Crystal	Space group	Case	Theory	Remark	E_form [eV/atom]
V3BC3	Imm2	-	BEEF-vdW	-	0.0
scandium molybdenum oxide Sc6MoO12	R-3	-	r²SCAN	-	-3.5
tantalum platinum selenide TaPtSe4	P-3m1	P-3m1 order with 50% unlike pairs	PET-OMat-S (machine-learned potential)	doubtful: it includes the strain energy of another functional's geometry	-0.5
Ag2HgZrS2Te2	C2	-	TPSS	doubtful: it includes the strain energy of another functional's geometry	-0.4